Calculated properties

[HSE06] Cu2AlBS4 in I-4, no. 82: formation energy = -0.7 eV per atom
[r²SCAN] scandium hafnium nitride (Sc2HfN3) in I4/mmm, no. 139: bulk modulus = 238 GPa